* YTa0.25Nb0.75O4 [#15], random alloy: HSE06 calculated SOC-corrected band gap 5.27 eV, calculated direct band gap 5.49 eV, calculated band gap bowing parameter 0.58 eV
* Cu2CdSnTe2S2 [#121], random alloy: HSE06 calculated SOC-corrected band gap 0.72 eV, calculated band gap bowing parameter 0.50 eV, bowing parameter b (with SOC) 0.25 eV